{"formula": "OH* dissociation to H* and O* on the Al/Ru-terminated RuAl(110) surface", "xc": "rev-vdW-DF2", "stretched O-H bond length in the TS geometry (bond breaking) [Å]": 1.39, "imaginary frequency of the transition state (magnitude, rigid slab) [1/cm]": 1194, "total net Bader charge of the adsorbed species in the TS geometry [e]": -1.17, "ΔZPE‡ (forward) [eV]": -0.15}